Simulation summary

ferroelectric orthorhombic hafnium(IV) oxide, pair made of an O-site vacancy and Hf-site Sc by HSE → transition level above valence band (+2/+1) 0.40 eV, transition level below conduction band (+2/+1) 5.69 eV, transition level above valence band (+1/0) 4.08 eV, transition level below conduction band (+1/0) 2.00 eV, transition level above valence band (0/-1) 4.32 eV, transition level below conduction band (0/-1) 1.76 eV
Ba$_6$PdP (barium palladium phosphide) (C2/m, monoclinic) by r²SCAN+rVV10 → nearest neighbours (Ba–P) 3.15 Å, nearest neighbours (Ba–Pd) 3.16 Å
ferroelectric LiTaO3 (R3c), Mo on Li's site, in the growth that favours it most by r²SCAN with HSE06 band edges (remark: further charges may be stable) → formation energy with Fermi level in mid gap -1.39 eV
Na$_2$Mg$_2$NiH$_6$ (sodium magnesium nickel hydride) (Pnma, orthorhombic), Ni-site vacancy by DD-RSH-CAM (remark: further charges may be stable) → transition level above valence band (+2/+1) 0.06 eV, transition level below conduction band (+2/+1) 3.29 eV, transition level above valence band (+1/0) 0.94 eV, transition level below conduction band (+1/0) 2.41 eV, transition level above valence band (0/-2) 3.21 eV, transition level below conduction band (0/-2) 0.14 eV
LiCa$_2$C$_3$H (P4/mbm, tetragonal), C-site vacancy, Wyck. 2d, x/a = 0, y/b = 0.5, z/c = 0 by r²SCAN with HSE06 band edges → transition level above valence band (-1/-2) 1.79 eV, transition level below conduction band (-1/-2) 0.21 eV
Bi$_3$In$_5$S$_{12}$ (bismuth indium sulfide) (C2/m, monoclinic), S-site N, Wyckoff position 4i (0.19, 0, 0.35), at the chemical potential limit that most favours the defect by r²SCAN with HSE06 band edges → formation energy with Fermi level in mid gap 2.76 eV
BaCuScTe$_2$Se (Cmcm, orthorhombic), Cu-site Dy by HSE (remark: further charges may be stable; 4f levels left out) → transition level above valence band (+2/+1) 0.94 eV, transition level below conduction band (+2/+1) 0.07 eV, transition level above valence band (+1/0) 1.00 eV, transition level below conduction band (+1/0) 0.02 eV
Pb$_2$NbO$_2$(SeO$_3$)$_2$Cl (P2$_1$, monoclinic), small electron polaron by r²SCAN → trapping energy 0.17 eV, level below conduction band 1.52 eV, distortion energy 1.35 eV
Hf$_3$AlN (hafnium aluminum nitride) (Cmcm, orthorhombic), (130) face, outermost layer Al, subsurface 3 Hf by r²SCAN → work function 3.93 eV
rhombohedral tetraaluminium tricarbide (R-3m, rhombohedral), H interstitial defect by r²SCAN with HSE06 band edges → transition level above valence band (+1/-1) 1.45 eV, transition level below conduction band (+1/-1) 0.71 eV
zinc-blende indium monoarsenide, In-site Hf by r²SCAN+rVV10 with HSE06 band edges (remark: further charges may be stable) → transition level above valence band (+1/0) 0.42 eV, transition level below conduction band (+1/0) 0.00 eV
HfZrO$_4$ (hafnium zirconate) (Cmmm, orthorhombic), Zr-site In by HSE (remark: further charges may be stable) → emission width at 300 K (electron capture at charge 0) 0.74 eV
TbCuS$_2$ (terbium copper sulfide) (P2$_1$/c, monoclinic), (010) face, outermost layer Tb, subsurface S by r²SCAN → outer atoms move out from slab middle (Tb) -0.52 Å
Cr$_3$Co intermetallic (Pm-3n, cubic), (111) face, outermost layer Co, subsurface 3 Cr by r²SCAN → work function 4.10 eV
ScTiCu$_4$In$_2$ intermetallic (P4/mmm, tetragonal), (101) face, outermost layer Cu, subsurface Cu and 2 In by r²SCAN → work function 3.88 eV
tetragonal thulium nickel borocarbide (TmNi2B2C) (I4/mmm), (1 0 1)-oriented surface, terminated by a half-occupied layer of Tm, with Ni beneath by r²SCAN → tensile surface stress averaged over directions 1.2 N/m